Calculated properties

formula	space group	system	method	remark	result
SnSi3(11-20) surface	P3m1, #156	slab thickness 4.0 Å, H-passivated	GGA-PBEsol	-	ionisation energy 5.50 eV
AcN	P63mc, #186	Hf incorporated on the Ac sublattice, substituted fraction x = 1/18	GGA-PBEsol	-	substitution energy E_sub -1.38 eV
Ta4N5	I4/m	(001) surface, 6.4 Å film	GGA-PBE	doubtful: it includes the strain energy of another functional's geometry	E_surf 1.45 J/m^2
ZrNI	R-3m	sheet, 2 layers	r2SCAN+rVV10	-	E_vac − E_CBM 4.44 eV
CoFe	-	(100) film, thickness: approx. 8 Å	GGA-PBE	-	a 4.004 angstrom; lattice parameter b 4.046 angstrom; average nearest-neighbor distance 2.398 angstrom; height difference Δz between the highest and lowest atoms 7.008 angstrom
α-TiNI	Pmmn, #59	neutral I-on-Ti antisite defect, 24-atom supercell, referenced to the pure elements	MACE-MPA-0 (machine-learned potential)	doubtful: it includes the strain energy of another functional's geometry	defect formation energy 8.87 eV
ScGe2SbSe5	P3m1, #156	-	DFT-LDA	-	average volume per atom 23.2 Å3/atom
CsAgCl2	Cmcm	(001) surface, 5.8 Å film	HSE06@PBE	-	calculated E_g (direct) 4.347 eV